When SbTe$_3$Se$_2$ (Pm) is calculated with DFT (LDA) (remark: doubtful: the cell and its end members may not have kept one structure), the SbTe$_5$–SbSe$_5$ mixing energy (P2/m endmembers as reference) is -16.41 meV atom⁻¹.